DFT results

We ran rev-vdW-DF2 on COOH adsorbed on the Mo(110) surface with 2.3 preadsorbed Cp ligands per nm² (lateral cell area: 1.75 nm²) (remark: this method missed its lab check on clean surfaces; the clean surface's cell may differ in width) and found that its change in adsorption energy relative to the clean surface (positive = weaker binding) is -0.10 eV.
We ran optB88-vdW//rev-vdW-DF2 on NH3 adsorbed on the Ru(0001) surface with 1.3 preadsorbed Cp ligands per nm² (lateral cell area: 1.59 nm²) (remark: the same calculation in rev-vdW-DF2 missed its lab check on clean surfaces; the clean surface's cell may differ in width) and found that its change in adsorption energy relative to the clean surface (positive = weaker binding) is 0.16 eV.